ωB97X-D3(BJ) run on gaseous S3, name: trisulfur finished: least positive Hirshfeld charge on one S atom = -0.09 e, most positive Hirshfeld charge on one S atom = 0.18 e